Crystal, Symmetry, System, Functional, Result
InGaAs2, -, "knocked-on indium atom, ZB with CuAu ordering, 4 As nearest neighbours, 144-atom cell, 0 K, PKA direction ~3° off [111], 2° off the nearest-neighbour bond, straight-line miss distance 0.1 Å at the As atom 2.6 Å ahead, single run at 10.9 eV", r²SCAN molecular dynamics, potential energy relative to the perfect crystal at 75.88 fs 6.28 eV; potential energy relative to the perfect crystal at 114.81 fs 8.52 eV; potential energy relative to the perfect crystal at 167.12 fs 8.29 eV; potential energy relative to the perfect crystal at 249.62 fs 8.86 eV; potential energy relative to the perfect crystal at 377.12 fs 7.39 eV; potential energy relative to the perfect crystal at 557.12 fs 7.63 eV
cubic MgO, #225, "knocked-on magnesium atom, 184-atom simulation box at 0 K, individual trajectory at recoil energy 74 eV, 6 bonded O neighbours, impulse along [-1 0.09 0.76] at 37° to the direction towards one of them, Mg atom 2.9 Å forward along the recoil axis and 0.5 Å off it", r²SCAN molecular dynamics, potential energy relative to the perfect crystal at 3.25 fs 4.83 eV; potential energy relative to the perfect crystal at 4.67 fs 10.29 eV; potential energy relative to the perfect crystal at 7.14 fs 18.98 eV; potential energy relative to the perfect crystal at 10.48 fs 34.95 eV; potential energy relative to the perfect crystal at 15.55 fs 20.76 eV; potential energy relative to the perfect crystal at 22.49 fs 30.95 eV